Simulation summary

We ran r2SCAN on HSE06 geometries on the Cl_C–Ti_Si complex in 4H-SiC (4H polytype, charge +1, spin 1, on the quasi-cubic site of C and the quasi-cubic site of Si, about Cs symmetry, nucleus: Si with 4 C at 1.88 to 1.90 Å, 5.68 Å from the atom with the most spin) (remark: the ground state is unsure; the isotropic part lacks core polarization) and found that its A_iso(²⁹Si) is -42.9 MHz and its anisotropic part b of the silicon-29 hyperfine interaction (where A∥ = a + 2b) is -1.02 MHz. When the Te_Si–Te_Si complex in Si (charge +1, spin 1/2, about C3v symmetry, nucleus: Si with 4 Si at 2.34 to 2.36 Å, 5.75 Å from the atom with the most spin, mean of 3 alike) is calculated with r2SCAN on HSE06 geometries (remark: probably depends on the cell's size; the isotropic part lacks core polarization), the A_iso(²⁹Si) is -17.1 MHz and the anisotropic part b of the silicon-29 hyperfine interaction (where A∥ = a + 2b) is -0.38 MHz.